First-principles data

DFT (r2SCAN) run on tetragonal TcFeSr2O6 (I4/m) finished: Curie temperature = 174 K, mean field temperature = 230 K, Curie Weiss temperature = 230 K, magnon bandwidth = 80 meV